[r2SCAN-D4/SMD//B3LYP-D4] wet-etch reaction in which aqueous HF2⁻ breaks the Si-Si bond of silicon modeled as a Si(OH)3-SiH(SiH3)2 cluster, 3 extra explicit H2O, [etchant] = 1 M, associative pathway (remark: this method missed its lab check): free energy of the pre-reaction complex with respect to the isolated reactants at 25 °C = -0.8 kJ mol⁻¹, G(TS1) − G(separated reactants) for Si–F formation at 25 °C = 44.1 kJ mol⁻¹, Gibbs free energy at 25 °C of adduct intermediate Int1 referenced to the infinitely separated reactants = 19.3 kJ mol⁻¹, relative Gibbs energy of TS2 (Si-Si cleavage, 25 °C, separated reactants = 0) = 40.1 kJ mol⁻¹, G_rel of intermediate 2 after bond scission and attachment of a new group to the center (25 °C, reference: separated reactants) = -6.0 kJ mol⁻¹, Gibbs free energy of TS3 (H transfer) relative to the separated reactants at 25 °C = 1.9 kJ mol⁻¹
[r2SCAN on HSE06 geometries] wurtzite AlN (P63mc), B on Al's site next to C on N's site, charge +2, spin 1/2, about Cs symmetry, nucleus: N with 4 Al at 1.86 to 1.93 Å, 3.32 Å from the atom with the most spin, mean of 2 alike (remark: the sign means little, as η is near 1): quadrupolar coupling constant CQ for nitrogen-14 = 0.50 MHz
[ωB97M-V//ωB97X-D3(BJ)] the gas-phase protolysis RhCp(CO)2 + HBr → RhBr(CO)2 + CpH (remark: this method missed its lab check on transition metals' reaction enthalpies): heat of reaction ΔH at 298 K = 80.3 kJ mol⁻¹, ΔG_rxn (100 °C, 1 bar) = 67.8 kJ mol⁻¹, ΔG_rxn (200 °C, 1 bar) = 64.5 kJ mol⁻¹, ΔG_rxn (300 °C, 1 bar) = 61.4 kJ mol⁻¹, ΔG_rxn (400 °C, 1 bar) = 58.5 kJ mol⁻¹
[DFT-PBEsol] interfacial B interstitial in the coincidence cell of tetragonal MoSi2(110) on N-terminated WC-type TaN(0001), areal solute density 1/0.71 nm⁻², commensurate 4:9 surface cells, θ = 0.1°, ε(TaN) = 2.8%, 2.5% (remark: the same calculation in r2SCAN missed its lab check; an idealized interface, with no sites tried inside the TaN; the fracture surfaces are metastable): effect of solute on work of separation, per solute atom, Rice-Wang (positive = cohesion-enhancing, negative = embrittling), MoSi2-side fracture surface carrying the solute = 0.46 eV
[PBEsol on r2SCAN+rVV10 geometries] freestanding GaN thin film with (100) surfaces and 8 cation layers derived from the Fm-3m rocksalt structure, (2×2) cell, 2 H2O(ads)/36 Å² on each side (remark: not checked against measurements): relative energy of the parent bulk structure with respect to wurtzite (P63mc) = 873.2 meV per cation
[r2SCAN+rVV10//rev-vdW-DF2] reaction Si3H8* → SiH3SiH2SiH2* + H* on Ni-terminated δ-Ni2Si(100) (axes b < a < c) precovered with 5.7 CO per nm², slab cell with a surface area of 1.05 nm² (remark: the same calculation in rev-vdW-DF2 missed its lab check on clean surfaces' barriers; the layer rearranges into a higher form than its reference, and a lower one may exist): reverse reaction barrier with respect to separately adsorbed products = 0.50 eV, transition-state energy referenced to the vapour-phase reactant = -1.64 eV, transition-state energy relative to that on the clean surface, both referenced to the gas phase = 2.29 eV
[r2SCAN+rVV10] antipolar orthorhombic (Pbca) HfO2 with La on 6.25% of the cation sites and Ta on 6.25% of the cation sites, clamped to the polar phase's (001) plane at +2% biaxial strain, in its own lowest orientation, one quasi-random Hf28La2Ta2O64 cell: volume per cation = 34.23 Å³, mean in-plane stress (tensile positive) = 7.8 GPa
[r2SCAN+rVV10//rev-vdW-DF2] Al(CH3CH(CH2)CH3) adsorbed on Al-terminated NiAl(100) (remark: the same calculation in rev-vdW-DF2 missed its lab check): formation energy relative to Al(s), CH4(g) and H2(g) = 1.57 eV
[DFT-HSE06] HZO (Pc, #7), Au replacing Hf, net magnetization 1 μB (q = 0), 0 μB (q = -1) (remark: the host also self-traps holes; such energies were too low in their lab check): vertical emission energy for recombination of a valence band hole with the defect in charge state -1 = 0.39 eV, E_abs for hole photoemission to the valence band from q = 0 (vertical) = 2.65 eV
[HSE06 on r2SCAN geometries] amorphous oxide of In and Zn in the atomic ratio 5:1, In atom (bonded to 6 O at 2.14 to 2.28 Å), melt-quench model no. 5, without defects (remark: such values missed their lab check, which had only other elements; a learned potential made the glass): ¹¹⁵In NQCC (C_Q) = 135 MHz
[DFT-r2SCAN] amorphous In-Ga-Zn oxide (In:Ga:Zn = 3:2:1), In atom (neighbours O at 2.08, 2.09, 2.14 and 2.15 Å; nearest metal Ga at 3.04 Å; 1.94 Å from the defect) at an O vacancy with one H 3.3 Å away (charge 0; as H on metal; the missing O was bonded to 1 Ga and 3 Zn; the metals nearest to the vacant site are Ga at 1.7 Å, In at 1.9 Å, Zn at 2.2 Å, Ga at 3.3 Å and In at 3.8 Å) (remark: a learned potential made the glass; this form is never the stable one in HSE06): spin-up minus spin-down s-electron count in the atomic PAW sphere = 0.051 electrons, np↑ − np↓ within the atomic PAW sphere = 0.051 electrons, l = 2 spin population in the atom's PAW augmentation sphere = 0.013 electrons
[LAK on r2SCAN geometries] amorphous oxide of In and Ga in the atomic ratio 3:1, In atom (bonded to 6 O; 3.09 Å from the defect) at interstitial H (charge -1; as H on metal; nearest metals In at 1.8 Å, In at 1.9 Å, In at 3.0 Å, In at 3.1 Å and In at 3.1 Å) (remark: such values missed their lab check, which had only other elements; a learned potential made the glass; usually not the lowest form at this charge): ¹¹⁵In NQCC (C_Q) = 303 MHz